Computed values

## free-standing ZrO2 slab (parent phase: tetragonal P42/nmc, orientation: (112), cation layers: 8), indexed in a 3.6 × 3.6 × 5.2 Å basis, double-sided H2O adsorption, 1 per side per 37 Å² cell
r2SCAN+rVV10 results
remark: not checked against measurements; it may have no barrier to the lower form; sensitive to the arrangement of H; only metastable
magnitude of the difference between its faces' vacuum levels: 0.01 eV
change in ionisation energy from the bare film (from the bulk band edge, mean of both faces): 1.41 eV

## diamond cubic Si (Fd-3m), interstitial Ge, net spin 1 μB at charge +1 and 0 μB at charge 0, in a metastable form at charge 0
DD-r2SCAN results
remark: one charge is never the lowest (negative U); from an extrapolated curve; such values missed their lab check
relaxation energy (charge 0, from the geometry of charge +1): 0.22 eV